Calculated properties

Compound & Symmetry & Case & experimental value & Functional & Remark & Result \\
\hline
Al$_2$Cu & No. 164 & neutral $\mathrm{Va_{Al}}$, biaxial ε$_∥$ = +2% in (0001) ({111} in cubic indices), 27 atoms/cell, Al-rich chemical potentials & - & SevenNet-l3i5 (machine-learned potential) & - & formation enthalpy 0.78 eV \\
ordered ZnSe$_{0.8}$Te$_{0.2}$ (11$\bar{2}$0) surface & No. 160 & 4.0 Å thick & - & PET-OMat-S (machine-learned potential) & - & surface energy γ 0.20 J m-2 \\
TiCuAl$_2$ & No. 44 & - & - & PET-OMat-S (machine-learned potential) & without LO-TO splitting & highest Γ-point phonon frequency 374 cm-1 \\
ordered In$_{0.5}$Ga$_{0.5}$N & No. 123 & - & - & DFT-LDA & doubtful: it includes the strain energy of another functional's geometry & energy of mixing ΔE$_{mix}$ (reference states: GaN and InN, both in space group Fm$\bar{3}$m) 123.9 meV atom⁻¹ \\
CoFe & No. 74 & - & CoFe (CuZn type, Pm-3m): saturation moment per atom 2.35 μB (0 K, ordered state) & GGA-PBEsol & - & magnetization M 2.16 μB/atom \\
beta-platinum(II) iodide (010) surface & No. 14 & 12.8 Å thick & - & HSE06@PBE & - & theoretical VBM–CBM gap 1.03 eV \\
CuPt-type In$_{0.5}$Ga$_{0.5}$P (11$\bar{2}$0) surface & - & 8.1 Å thick & - & HSE06@PBE & - & IP 5.70 eV \\
MgZnSi$_2$O$_6$ & No. 146 & $\mathrm{Ga_{Si}}$ (site 2 of 2), dopant: Ga, 12.5% & - & GGA-PBE & - & lattice parameter a 4.836 angstrom; lattice constant c 13.85 angstrom; average distance from the dopant site to its 6 nearest neighbors 1.989 angstrom; ΔV$_{atom}$/V$_{atom}$ 1.661 % \\